Computed values

Crystal, Symmetry, Case, Functional, Remark, Result, experimental value
orthorhombic InZnNO, Pca2_1, "(100)-oriented surface, 14.7 Å thick film", HISS, -, calculated smallest direct gap 2.074 eV, -
Rh4InSe8, I-4m2, -, r²SCAN, -, density of states within about 0.4 eV of the Fermi level 0.563 states/eV per atom, -
orthorhombic Ni5Mn, Cmmm, "(100)-oriented surface, 5.2 Å thick film", r²SCAN, -, work function 4.67 eV, -
orthorhombic V3SrO7, Pmmn, "substitutional iron on the vanadium site (Fe_V) (10-fold site), 8.33% Fe substitution", GGA-PBEsol, "doubtful: the moment doesn't fit the electron count, so bands are partly filled on this k-mesh", net spin moment of the cell 14.43 μB; largest spin moment on one atom 3.257 μB, -
tetragonal B3N2As, I-4m2, "neutral boron vacancy (V_B) (next to 4 N), 30-atom supercell, referenced to the pure elements", PET-MAD-S 1.6 (machine-learned potential), -, formation energy -0.88 eV, -
monoclinic Ta3Li2N5, C2/m, "(100)-oriented surface, 9.7 Å thick film", r2SCAN+D3(BJ), -, density of states within about 0.2 eV of the Fermi level 0.145 states/eV per atom, -
trigonal Ga3Sr3Si2SbO14, P321, "substitutional cadmium on the gallium site (Cd_Ga), 16.7% Cd substitution", r²SCAN, -, net spin moment of the cell 1 μB; largest spin moment on one atom 0.221 μB, -
Mg2LaAs2, P-3m1, "(10-11) surface, 10.0 Å film", HSE, doubtful: it includes the strain energy of another functional's geometry, surface energy 1.03 J/m2, -
orthorhombic PtPdF8, Imm2, -, SCAN+rVV10, doubtful: the cell and its end members may not have kept one structure, energy of mixing from PdF4 and PtF4 in the I41md structure -7.204 meV/atom, -
monoclinic Zn2Fr2Te3, C2/m, "(010)-oriented surface, 11.2 Å thick film", HSE, doubtful: the cell's symmetry or starting geometry may have kept it from a lower structure, surface energy 0.12 J/m2, -
RuPtO4, P21/c, "neutral N interstitial, 24-atom cell", OFR2, -, density of states within about 0.4 eV of the Fermi level 0.443 states/eV per atom, -
tetragonal SnCdK2S4, I-4, "(100)-oriented surface, 10.9 Å thick film", vdW-DF2, -, electron affinity 4.30 eV, -
bixbyite La2O3, -, "substitutional molybdenum on the lanthanum site (Mo_La) (site 1 of 2), 1 out of 16", r2SCAN+D3(BJ), -, net spin moment of the cell 3 μB; largest spin moment on one atom 2.027 μB, -
Sn2Ga3RhY3, -, "thin (10-10)-oriented layer, ~12 Å thick, indexed on the ordered crystal's axes", HSE12s, -, calculated band gap 0.00 eV, -
trigonal Ge3Bi11SeTe21, P31m, -, HSE, -, calculated gap between filled and empty levels 0.334 eV; largest spin moment on one atom 0.159 μB, -
Ni6Ga8Al, R-3, "(0001) surface, 9.7 Å film", HISS, doubtful: it includes the strain energy of another functional's geometry, surface energy 1.72 J/m2, -
tetragonal Rh2Mg2Sr, P4/mbm, "neutral strontium vacancy (V_Sr), supercell size: 30 atoms", SOGGA, -, density of states within about 0.4 eV of the Fermi level 0.770 states/eV per atom, -
monoclinic ZrHf5Pb2O14, Pm, -, r²SCAN, -, hole mass (harmonic mean over directions) 2.158 m_e; energy of mixing from PbZr3O7 and PbHf3O7 in the P21/m structure -0.337 meV/atom, -
orthorhombic TiCdO3, Pmc2_1, "neutral titanium vacancy (V_Ti), supercell size: 40 atoms", HSE, doubtful, calculated widest gap near the Fermi level 1.491 eV, undoped TiCdO3 (phase not stated): band gap = 2.8 eV
C49 ZrSi2, -, "(100)-oriented surface, 9.2 Å thick film", HSE12s, -, work function 4.50 eV, ZrSi2 (Cmcm): work function = 3.9 eV
cubic AuSr2Sb, Fm-3m, "(110)-oriented surface, 8.2 Å thick film", HISS+SOC, -, ionization potential 3.33 eV, -
tetragonal MnYbSb2, P4/nmm, "neutral antisite manganese on the antimony sublattice (Mn_Sb) (4-fold site), supercell size: 32 atoms", PBEsol+SOC, doubtful; 4f moments left out, "net spin moment of the cell 2.762 μB; largest spin moment on one atom 3.375 μB; largest orbital moment on one atom, in size 0.057 μB", -
La3P2, R-3m, "neutral P vacancy, 35-atom cell, P-rich", HSE, doubtful: it includes the strain energy of another functional's geometry, formation energy 4.20 eV, -
tetragonal AlCs2H5, P4/mmm, -, GGA-PBEsol, -, volume 18.8 Å³/atom, -
monoclinic ZnCd2Mg2Te5, Cm, "substitutional selenium on the tellurium site (Se_Te) (site 1 of 5), 1 out of 15", r²SCAN, -, lattice constant a 7.836 Å; lattice constant b 4.524 Å; lattice constant c 18.68 Å; mean distance from the doped site to its 4 nearest neighbours 2.626 Å; change in volume per atom -1.536 %, -
tetragonal Bi3Ba4Li4Sb, I4mm, -, r²SCAN, doubtful, electron effective mass 0.57 m_e, -
tetragonal Mo2WO6, P4_2/mnm, "(100)-oriented surface, 4.9 Å thick film", GGA-PBEsol, -, surface energy 1.68 J/m2, -
MgGa2Se2Te2, C2, "Li substituting for Mg, 1 in 5", GGA-PBEsol, -, substitution energy 0.86 eV, -
SrBi2O4, C2/m, "Na substituting for Bi (site 2 of 2), 1 in 8", r2SCAN+rVV10, doubtful, net spin moment of the cell 2 μB, -
hexagonal NaH3PNO3, P6_3, "substitutional silver on the sodium site (Ag_Na), 1 out of 6", r²SCAN, -, lattice constant a 5.763 Å; mean distance from the doped site to its 6 nearest neighbours 2.483 Å; change in volume per atom 1.415 %, -
orthorhombic PdScSi, Pnma, "substitutional tin on the silicon site (Sn_Si), 1 out of 8", r2SCAN+SOC, doubtful: it includes the strain energy of another functional's geometry, substitution energy 0.70 eV, -
CoNi2Ga6, P-3m1, -, MACE-MPA-0 (machine-learned potential), -, bulk modulus 97 GPa, -